amorphous SiO2 with a surface OH density of 4.1 nm⁻², reaction O-H* + SiI4 → O-SiI3* + HI (first ligand exchange), simulation cell of area 1.45 nm²
functional: r2SCAN+rVV10
remark: not checked against measurements; one patch of a glass that a learned potential made
reactant adsorption energy (negative if bound): -0.79 eV
E(separated products) − E(separated reactants): -0.50 eV
reaction energy from separated reactants to separated products at the most favorable site found: -0.79 eV
net energy change for adsorption plus surface reaction, starting from separated reactants and excluding product desorption: -0.78 eV
ΔE for desorption of the volatile product: 0.28 eV